Simulation summary

At the binary-encounter-Bethe (BEB) theory on Hartree-Fock orbitals with an ωB97M-V threshold level, gaseous In(OEt)3 (name: triethoxoindium) (remark: not checked against measurements) shows a 10 eV total electron ionisation (EI) cross-section of 0.112 Å², a 12 eV total electron ionisation (EI) cross-section of 0.798 Å², a 15 eV total electron ionisation (EI) cross-section of 2.55 Å², a 20 eV total electron ionisation (EI) cross-section of 7.31 Å², a 30 eV total electron ionisation (EI) cross-section of 14.9 Å² and a 50 eV total electron ionisation (EI) cross-section of 22.2 Å².